First-principles data

[DFT (r2SCAN)] Ta4Rh5In (#123): DOS at E_F with SOC = 0.66 per eV per atom
[r2SCAN+rVV10] La4SnAsTe2 (P2/m): DOS at E_F with SOC = 0.31 per eV per atom
[DFT (r2SCAN)] Ta2WCr (#123): DOS at E_F with SOC = 0.82 per eV per atom, atomisation energy per atom including spin-orbit effects = 6.51 eV per atom
[DFT (r2SCAN)] Ba8AgAu5 (#82): DOS at E_F with SOC = 0.85 per eV per atom
[r2SCAN+rVV10] Y3Te2S (#139): DOS at E_F with SOC = 0.39 per eV per atom
[DFT (r2SCAN)] Au7As (#225): DOS at E_F with SOC = 0.30 per eV per atom
[DFT (r2SCAN)] La2NiIr3 (#166): DOS at E_F with SOC = 0.60 per eV per atom, atomisation energy per atom including spin-orbit effects = 5.92 eV per atom
[DFT (r2SCAN)] bismuth dioxide (BiO2) (#141): DOS at E_F with SOC = 0.22 per eV per atom
[DFT (r2SCAN)] TiTa3Ga2C2 (P3m1): DOS at E_F with SOC = 0.37 per eV per atom
[DFT (r2SCAN)] Sr2CuWO6 (I4/mmm): DOS at E_F with SOC = 0.017 per eV per atom
[DFT (r2SCAN)] AcCH (#12): DOS at E_F with SOC = 0.30 per eV per atom
[DFT (r2SCAN)] MgIn2GaSn2 (Ibam): DOS at E_F with SOC = 0.32 per eV per atom
[r2SCAN+rVV10] CsBi2Cl8 (#65): DOS at E_F with SOC = 0.04 per eV per atom
[DFT (r2SCAN)] La2Ni3PdSn4 (#115): DOS at E_F with SOC = 0.60 per eV per atom
[DFT (r2SCAN)] Au6Ga2Sn (C2/m): DOS at E_F with SOC = 0.32 per eV per atom
[r2SCAN+rVV10] KOs2O8 (P-1): DOS at E_F with SOC = 0.36 per eV per atom, atomisation energy per atom including spin-orbit effects = 4.88 eV per atom